| crystal | space group | theory | Fermi speed [10⁵ m/s] |
|---|---|---|---|
| PaRuSn | P-62m | r²SCAN | 2.53 |
| hexagonal Mo₃Hf₃GeAs₂ | P6̄2m, No. 189 | r²SCAN | 2.51 |
| tetragonal InPt₂La₂ | P4/mbm, No. 127 | r²SCAN | 4.55 |
| tetragonal In₄Ti₃ | P4/mbm, No. 127 | r²SCAN | 2.75 |